Calculated properties

At the DFT-PBEsol level, substitutional Si on the C site in MgNa2C2O6 (space group No. 148) (sublattice concentration 1/8) shows a substitution energy of -2.00 eV. According to SevenNet-l3i5 (machine-learned potential), substitutional Co on the Pt site in AlGaPt2Sr (space group No. 119) (sublattice concentration 1/10) has a substitution energy of 1.85 eV. According to DFT-r2SCAN, substitutional Sn on the Ge site in L12 Ni3Ge (sublattice concentration 1/8) has a substitution energy of 0.66 eV. At the MACE-MPA-0 (machine-learned potential) level, substitutional H on the O site in MgAl2O4 (magnesium aluminium oxide) (space group No. 141) (sublattice concentration 1/16) shows a substitution energy of 6.45 eV. At the DFT-PBEsol level, substitutional Sb on the Ge site in La6SiGe2Se3 (space group No. 2) (sublattice concentration 1/6) shows a substitution energy of -0.97 eV. According to DFT-PBEsol, Ta substituting for V (10-fold site) in VNi (space group Pnma) (1 in 16) has a substitution energy of -0.03 eV. At the DFT-HSE06 level, substitutional Ga on the Si site in Cu2MgSiS2Se2 (space group No. 42) (sublattice concentration 1/4) (remark: doubtful: it includes the strain energy of another functional's geometry) shows a substitution energy of 0.53 eV. At the DFT-HSE06 level, substitutional P on the S site in Al2SSe2 (space group No. 109) (sublattice concentration 1/6) shows a substitution energy of 2.51 eV. At the r2SCAN+rVV10 level, Sb substituting for Bi (3-fold site) in Bi2OS2 (space group Cmc21) (1 in 12) (remark: doubtful: it includes the strain energy of another functional's geometry) shows a substitution energy of 0.27 eV. According to DFT-HSE06, Ge substituting for Ga (site 1 of 3) in La4Ga3Sn (space group Pmm2) (1 in 12) has a substitution energy of -0.65 eV. At the r2SCAN+SOC level, Ge substituting for Al (3-fold site) in Ba3Al5 (space group P63/mmc) (1 in 20) shows a substitution energy of -0.84 eV. At the DFT-HSE06 level, Bi substituting for Al in B2 RhAl (space group Pm-3m) (1 in 16) shows a substitution energy of 5.12 eV.